Calculated properties

Formula & System & Functional & Remark & Result \\
\hline
a regular Al-O bond near the interface of amorphous Al2O3 on amorphous SiO2 & 0.6 Å into the amorphous Al2O3 from interface 1, total charge 0, reaction: among the atoms of Al-O + HF, a step that breaks Al-O, Al-O, Al-F and O-H and forms Al-F, Al-F, O-H and O-H & RPBE + transition-state theory with a kT/h prefactor & one path at one site in one model; a more direct path may be much lower; not checked against measurements & log10 of the zero-point-corrected forward rate per second (at 125 °C) -18.8; log10 of the zero-point-corrected forward rate per second (at 400 °C) -5.6; log10 of the zero-point-corrected reverse rate per second (at 125 °C) -18.0; log10 of the zero-point-corrected reverse rate per second (at 400 °C) -5.2 \\
normal Si–O bond near the interface of SiO2 on Si0.5Ge0.5(001) with its lattice strained to that of Si & 0.8 Å into the amorphous SiO2 from interface 1, total charge 0, reaction: Si-O + H2 → Si-H + H-O & r2SCAN + transition-state theory with a kT/h prefactor & one path at one site in one model; not checked against measurements & log10 of the zero-point-corrected forward rate per second (at 125 °C) -27.4; log10 of the zero-point-corrected forward rate per second (at 400 °C) -10.7; log10 of the zero-point-corrected reverse rate per second (at 125 °C) 5.6; log10 of the zero-point-corrected reverse rate per second (at 400 °C) 8.8 \\
an O vacancy near the interface of HfO2/SiO2 on Si(110) & 0.5 Å into the amorphous SiO2 from interface 1, the upper (110) face of Si against SiO2, total charge +1, reaction: among the atoms of Si-H-Si, a step that breaks Si-H and forms Si-Si and O-H & r2SCAN + transition-state theory with a kT/h prefactor & one path at one site in one model; a more direct path may be much lower; more than one step, with one saddle converged; not checked against measurements & log10 of the zero-point-corrected forward rate per second (at 125 °C) -5.7; log10 of the zero-point-corrected forward rate per second (at 400 °C) 2.2 \\
non-defective Hf–O linkage near the a-HfO2/a-SiO2 heterointerface (model 2) & 0.9 Å into the amorphous HfO2 from interface 1, total charge 0, reaction: among the atoms of Hf-O + H2, a step that breaks Hf-O and H-H and forms Hf-O, Hf-H, Hf-O and O-H & HSE06 + transition-state theory with a kT/h prefactor & one path at one site in one model; a more direct path may be much lower; may include a change elsewhere in the stack; not checked against measurements & log10 of the zero-point-corrected forward rate per second (at 125 °C) 5.8; log10 of the zero-point-corrected forward rate per second (at 400 °C) 8.9 \\
an O vacancy near the interface of SiO2 on the polar faces of 4H-SiC (model 3) & 5.6 Å into the amorphous SiO2 from interface 1, the Si face, (0001), of 4H-SiC against SiO2, total charge 0, reaction: Si-Si + H2 → Si-H + H-Si & HISS + transition-state theory with a kT/h prefactor & one path at one site in one model; may include a change elsewhere in the stack; not checked against measurements & log10 of the zero-point-corrected forward rate per second (at 125 °C) -12.7; log10 of the zero-point-corrected forward rate per second (at 400 °C) -2.0; log10 of the zero-point-corrected reverse rate per second (at 125 °C) -33.2; log10 of the zero-point-corrected reverse rate per second (at 400 °C) -14.1 \\
Ge DB with Ge_2O backbonding near the Al2O3/Ge(001) interface & 0.3 Å into the Ge from interface 2, the lower (001) face of Ge against Al2O3, total charge 0, reaction: Ge-H + H′2 → Ge-H′ + HH′ & HSE06 + transition-state theory with a kT/h prefactor & one path at one site in one model; more than one step, with one saddle converged; not checked against measurements & log10 of the zero-point-corrected forward rate per second (at 125 °C) -9.1; log10 of the zero-point-corrected forward rate per second (at 400 °C) 0.1; log10 of the zero-point-corrected reverse rate per second (at 125 °C) -9.1; log10 of the zero-point-corrected reverse rate per second (at 400 °C) 0.1 \\
an O vacancy near the interface of SiO2 on Si(110) & 5.0 Å into the amorphous SiO2 from interface 1, total charge 0, reaction: Si-Si + a free H atom → Si• + H-Si, or a bridge of H & r2SCAN+rVV10 + transition-state theory with a kT/h prefactor & one path at one site in one model; not checked against measurements & log10 of the zero-point-corrected forward rate per second (at 125 °C) -0.5; log10 of the zero-point-corrected forward rate per second (at 400 °C) 5.2; log10 of the zero-point-corrected reverse rate per second (at 125 °C) -16.6; log10 of the zero-point-corrected reverse rate per second (at 400 °C) -4.3 \\
threefold-coordinated Si atom bonded to two O and one Si near the interface of SiO2 on Si0.75Ge0.25(110) strained to the in-plane lattice constant of Si & 1.4 Å into the amorphous SiO2 from interface 1, total charge 0, reaction: Si-H + NH3 → Si-NH2 + H2 & RPBE + transition-state theory with a kT/h prefactor & one path at one site in one model; an end point may not be fully relaxed; more than one step, with one saddle converged; not checked against measurements & log10 of the zero-point-corrected forward rate per second (at 125 °C) 3.4; log10 of the zero-point-corrected forward rate per second (at 400 °C) 7.5; log10 of the zero-point-corrected reverse rate per second (at 125 °C) 1.4; log10 of the zero-point-corrected reverse rate per second (at 400 °C) 6.3 \\
a regular Si-O bond near the interface of HfO2 on Si(001) & 0.4 Å into the Si from interface 1, the upper (001) face of Si against HfO2, total charge 0, reaction: Si-O + H2O → Si-OH + H-O & r2SCAN + transition-state theory with a kT/h prefactor & one path at one site in one model; the bonds that change differ from those named; not checked against measurements & log10 of the zero-point-corrected forward rate per second (at 125 °C) -4.9; log10 of the zero-point-corrected forward rate per second (at 400 °C) 2.6; log10 of the zero-point-corrected reverse rate per second (at 125 °C) 3.5; log10 of the zero-point-corrected reverse rate per second (at 400 °C) 7.6 \\
O vacancy near the interface of SiO2 on polar GaN surfaces & 1.1 Å into the amorphous SiO2 from interface 2, the N face, (000-1), of GaN against SiO2, total charge 0, reaction: Si-Si + a free H atom → Si• + H-Si, or a bridge of H & r2SCAN + transition-state theory with a kT/h prefactor & one path at one site in one model; not checked against measurements & log10 of the zero-point-corrected forward rate per second (at 125 °C) 5.3; log10 of the zero-point-corrected forward rate per second (at 400 °C) 8.6; log10 of the zero-point-corrected reverse rate per second (at 125 °C) -6.8; log10 of the zero-point-corrected reverse rate per second (at 400 °C) 1.5 \\
an O vacancy near the interface of HfO2/SiO2 on Si0.75Ge0.25(001) strained to Si & 1.2 Å into the amorphous SiO2 from interface 1, the upper (001) face of Si0.75Ge0.25 against SiO2, total charge 0, reaction: Si-Si + H2O → Si-OH + H-Si & r2SCAN + transition-state theory with a kT/h prefactor & one path at one site in one model; may include a change elsewhere in the stack; not checked against measurements & log10 of the zero-point-corrected forward rate per second (at 125 °C) 5.6; log10 of the zero-point-corrected forward rate per second (at 400 °C) 8.8; log10 of the zero-point-corrected reverse rate per second (at 125 °C) -20.8; log10 of the zero-point-corrected reverse rate per second (at 400 °C) -6.8 \\
O monovacancy near the interface of Al2O3-capped, In-terminated InP(001) & 2.5 Å into the amorphous Al2O3 from interface 1, the upper cation-terminated (001) face of InP against Al2O3, total charge +1, reaction: H in the O vacancy → the vacancy + H on a nearby anion & r2SCAN + transition-state theory with a kT/h prefactor & one path at one site in one model; not checked against measurements & log10 of the zero-point-corrected forward rate per second (at 125 °C) -8.3; log10 of the zero-point-corrected forward rate per second (at 400 °C) 0.6 \\